According to LDA, the Bi_{Sn} defect in TiSn2Se6 [P-3m1] (sublattice concentration 1/8) (remark: doubtful: it includes the strain energy of another functional's geometry) has an energy of substitution of 0.96 eV.